r2SCAN predicts that Ni₃Lu₄Si₃I in P6₃/mmc, #194 has a density of 8.48 g/cm3, a formation energy with respect to competing phases of 27 meV/atom, an atomisation energy per atom of 5.12 eV atom⁻¹ and a DOS(EF) of 0.26 per eV per atom. r²SCAN+rVV10 gives MgSr₂O₂Te in P4/mmm, #123 an E_form of -2.62 eV atom⁻¹. r2SCAN predicts that Al4O3(AsO4)2 in P-1 has a density of 4.29 g/cm3, a formation energy with respect to competing phases of 40 meV/atom and an atomisation energy per atom of 5.49 eV atom⁻¹. r2SCAN gives Ti₂B₁₈O₇N₁₆ in P-3, #147 a density of 2.22 g/cm3 and an atomisation energy per atom of 6.81 eV atom⁻¹. r²SCAN+rVV10 gives Sr(NO3)2 in Pa-3 a net magnetization of 0.00 Bohr magnetons per atom. r2SCAN gives the (20-21) Ni₅Pa surface in P6/mmm, #191 a specific surface energy of 2.26 J m⁻². r2SCAN gives ZrMg₆O₈ in Fm-3m, #225 a rigidity modulus of 98 GPa and a Young's modulus (Y) of 237 GPa. PBEsol predicts that GaNaSi₂Te₆ in I4/mcm, #140 has a net magnetization of 0.00 Bohr magnetons per atom. r2SCAN predicts that Nd₂La₄O₉ in C2/m, #12 has an atomic volume of 16.5 A^3/atom. r2SCAN gives W₆Ga₂KN₉ in P-6, #174 an E_form of -0.44 eV atom⁻¹. r2SCAN gives the (100) surface of La2MnTaO6 in P21/c an E_vac − E_VBM of 3.54 eV. r2SCAN predicts that AgBiS2 in P63mc has a density of 6.42 g/cm3, a formation energy with respect to competing phases of 7 meV/atom and an atomisation energy per atom of 3.08 eV atom⁻¹. In the lab, AgBiS2 (matildite, P-3m1) shows a density of 6.99 g/cm³ (calculated from X-ray cell). r2SCAN gives the (211) pyrite-type SiO₂ surface a specific surface energy of 0.51 J m⁻². Experiment gives SiO2 (amorphous) a mean surface energy of 0.26 J/m² (siloxane (Si-O-Si) surface). HSE06, as a correction to r²SCAN+rVV10 gives the (010) V₂Nb₄CrSiO₂₀ surface in Pm, #6 (remark: a learned potential puts a cut that couldn't be used 0.21 J/m² lower) an E_vac − E_VBM (HSE06) of 9.43 eV and a depth of the HSE06 conduction band edge below the vacuum level at the most stable surface of 6.63 eV. GW (G0W0 from r²SCAN) gives PdGe₁₁O₂₄ in C2, #5 (start: r²SCAN) a computed E_gap of 4.14 eV. HSE06 predicts that Sn₂HfNa₆S₉ in C2/m, #12 has a computed band gap with SOC of 2.61 eV.